## Nb3Se2Te4 (P-6m2)
rSCAN results
remark: doubtful: it includes the strain energy of another functional's geometry
formation energy: -0.65 eV/atom